Calculated properties

| formula | case | theory | remark | result |
|---|---|---|---|---|
| amorphous HfO2 with 6.7 OH per 100 Å² of surface | reaction O-H* + Hf(MeCp)2Me2 → O-Hf(MeCp)Me2* + MeCpH (Hf(MeCp)2Me2 = dimethylbis(methylcyclopentadienyl)hafnium) at a full inhibitor layer of butanethiol (bound by BuSH + OH* → C4H9S* + H2O; 3.3 per nm²), 1.19 nm² cell | HSE06-D3(BJ)//r2SCAN+rVV10 | not checked against measurements; a surface atom is drawn up, over an unknown barrier; one patch of a glass that a learned potential made; the separated products may be too high | reaction energy from the separated reactants to the separated products 1.00 eV |
| surface reaction MoO2Br2* + H* ⟶ MoO2Br* + HBr* on the Mo(111) slab | - | r2SCAN+rVV10//rev-vdW-DF2 | this method puts whole depositions too far uphill | reaction energy for separately adsorbed reactants and products 2.12 eV |